Simulation summary

Ir(acac)3 adsorbed on Ir(211) precovered with 2.2 Si per nm², 1.82 nm² cell, acac: acetylacetonate; rev-vdW-DF2; shortest adsorbate-to-substrate C–Ir bond distance: 2.15 Å; shortest adsorbate-to-substrate O–Ir bond distance: 2.12 Å; shortest adsorbate-to-substrate C–Si bond distance: 2.41 Å; shortest adsorbate-to-substrate O–Si bond distance: 1.78 Å; longest C-C bond length in the adsorbate: 1.50 Å; length of the longest Ir-O bond within the adsorbed species: 2.09 Å